- bare Ru(0001) surface, HfCl4 adsorbed on a full inhibitor layer of 1-hexyne (bound by BuCCH → C6H9* + ½ H2; 6.3 per nm²), supercell area of 1.57 nm²: r2SCAN+rVV10 (remark: not checked against measurements) adsorption energy for molecular (undissociated) adsorption, negative if favorable -0.34 eV
- methylated amorphous SiO2 with 2.8 × 10¹⁴ Si-CH3/cm² and 1.4 × 10¹⁴ OH/cm² (SiOCH model), AlCl3 adsorbed on a full inhibitor layer of (dimethylamino)trimethylsilane (bound by SiMe3(NMe2) + H* → SiC3H9* + C2H7N; 0.7 per nm²), supercell area of 1.45 nm²: optB88-vdW//r2SCAN+rVV10 (remark: not checked against measurements; one patch of a glass that a learned potential made; the slab may have a lower form) adsorption energy for molecular (undissociated) adsorption, negative if favorable -1.21 eV
- bare W(110) surface, MoCl5 adsorbed on a full inhibitor layer of aniline (bound by aniline → C6H6N* + ½ H2; 2.0 per nm²), supercell area of 1.48 nm²: optB88-vdW//r2SCAN+rVV10 (remark: not checked against measurements) adsorption energy for molecular (undissociated) adsorption, negative if favorable -3.53 eV
- amorphous Al2O3 surface with an OH density of 7.2 nm⁻², MoO2Cl2 adsorbed on a full inhibitor layer of methanesulfonic acid (bound by MeSO3H + OH* → CH3SO3* + H2O; 3.6 per nm²), less one molecule per cell,, supercell area of 1.11 nm²: optB88-vdW//r2SCAN+rVV10 (remark: not checked against measurements; includes a rearrangement of the surface; one patch of a glass that a learned potential made; the slab has a lower form) adsorption energy for molecular (undissociated) adsorption, negative if favorable -1.29 eV
- TiN(100) (clean surface), WF6 adsorbed on a full inhibitor layer of aniline (bound by aniline → C6H6N* + ½ H2; 4.5 per nm²), less one molecule per cell,, supercell area of 1.78 nm²: optB88-vdW//r2SCAN+rVV10 (remark: not checked against measurements; it binds more strongly between the inhibitors; the adsorbed precursor is ionized, so this holds only at about one per cell) adsorption energy for molecular (undissociated) adsorption, negative if favorable -0.81 eV
- non-crystalline Si3N4 with 4.3 surface NH2 and 4.3 surface NH per square nanometer, bis(ethylcyclopentadienyl)ruthenium adsorbed on a full inhibitor layer of HCOOH (bound by HCOOH + NH2* → CHO2* + NH3; 4.3 per nm²), less one molecule per cell,, supercell area of 1.16 nm²: optB88-vdW//r2SCAN+rVV10 (remark: not checked against measurements; crowded by its periodic images; one patch of a glass that a learned potential made; the slab has a lower form) adsorption energy for molecular (undissociated) adsorption, negative if favorable -1.27 eV
- amorphous HfO2 with 6.7 OH per nm², (cyclopentadienyl)tris(dimethylamido)hafnium adsorbed on a full inhibitor layer of butylamine (bound by BuNH2 + OH* → C4H10N* + H2O; 4.2 per nm²), less one molecule per cell,, 1.19 nm² cell: rev-vdW-DF2//r2SCAN+rVV10 (remark: not checked against measurements; one patch of a glass that a learned potential made) adsorption energy for molecular (undissociated) adsorption, negative if favorable -0.72 eV
- bare Mo(110) surface, MoO2Cl2 adsorbed on a full inhibitor layer of ethanol (bound by EtOH → C2H5O* + ½ H2; 5.9 per nm²), supercell area of 1.54 nm²: rev-vdW-DF2//r2SCAN+rVV10 (remark: not checked against measurements; it binds more strongly between the inhibitors; the adsorbed precursor is ionized, so this holds only at about one per cell) adsorption energy for molecular (undissociated) adsorption, negative if favorable -1.04 eV
- bare Cu(100) surface, (dimethylamino)trimethylsilane adsorbed, supercell area of 1.01 nm²: optB88-vdW//r2SCAN+rVV10 (remark: not checked against measurements) adsorption energy for molecular (undissociated) adsorption, negative if favorable -0.90 eV
- Cu2O(100) with 5.6 bridging OH per nm² (a model of copper's native oxide), bis(tert-butylimido)bis(dimethylamido)molybdenum adsorbed, 1.43 nm² cell: r2SCAN+rVV10 (remark: not checked against measurements) adsorption energy for molecular (undissociated) adsorption, negative if favorable -1.35 eV